{"compound": "Pt2Ti5B8", "space_group": "Pmmm, no. 47", "method": "r²SCAN", "bulk modulus K [GPa]": 246}
{"compound": "Cu3Te4", "space_group": "P-42m, no. 111", "method": "r2SCAN+rVV10", "ΔE_f [eV atom⁻¹]": 0.02}
{"compound": "Ba2BiScO6", "space_group": "Fm-3m", "method": "HSE06", "computed band gap [eV]": 3.52}
{"compound": "PZT 40/60", "space_group": "Pmm2, no. 25", "method": "r²SCAN", "ΔE_f [eV atom⁻¹]": -2.60}
{"compound": "Ca2YAu2O4Cl", "space_group": "P-3m1", "system": "(0001) surface", "method": "r²SCAN", "valence band maximum below the vacuum level [eV]": 6.64}
{"compound": "GePSe", "space_group": "Pnna, no. 52", "method": "r2SCAN+rVV10", "ΔE_f [eV atom⁻¹]": -0.17}
{"compound": "Th3GdCa4TlBr23", "space_group": "Pm, no. 6", "method": "r2SCAN+rVV10", "atomic volume [A^3/atom]": 29.2}
{"compound": "Ni3ZnSi4As", "space_group": "C2/c", "method": "r²SCAN", "atomic volume [A^3/atom]": 13.6}
{"compound": "TiNb3S6", "space_group": "P6322", "system": "(0001) surface, slab: large", "method": "r²SCAN", "H adsorption energy (r2SCAN) [eV]": -0.41}
{"compound": "sodium teflate", "space_group": "P-1, no. 2", "method": "r2SCAN+rVV10", "net magnetic moment μ [μB/atom]": 0.00}
{"compound": "MgGeTeO6", "space_group": "P-31c, no. 163", "method": "DD-r2SCANH with spin-orbit coupling", "lowest direct band-to-band transition energy minus band gap in DD-r2SCANH [eV]": 0.08}
{"compound": "GeOF2", "space_group": "Pnma", "method": "DD-RSH-CAM with spin-orbit coupling", "computed band gap [eV]": 8.35}
{"compound": "Mg2SrAs2", "space_group": "P-3m1, no. 164", "system": "(0001) face", "method": "r2SCAN+rVV10", "surface formation energy [J m⁻²]": 0.82}
{"compound": "Sn6Ge16IrTaO48", "space_group": "P1, no. 1", "method": "r2SCANh", "ΔE_f [eV atom⁻¹]": -1.78}
{"compound": "ditungsten carbide", "space_group": "P-31m, no. 162", "measured": "W2C (phase not stated): formation enthalpy = -6.3 kcal/mol (298 K, combustion calorimetry)", "method": "r²SCAN", "ΔE_f [eV atom⁻¹]": 0.01}
{"compound": "Sr3Rh2", "space_group": "P4/mbm", "method": "r²SCAN", "shear modulus of elasticity [GPa]": 18, "Young modulus [GPa]": 46}